Computed values

Crystal & Symmetry & System & Theory & Mean electron mass [m_e] \\
\hline
CdZn3S4 & P3m1, trigonal & -2.4% uniaxial strain along [1-100] & r2SCAN & 0.19 \\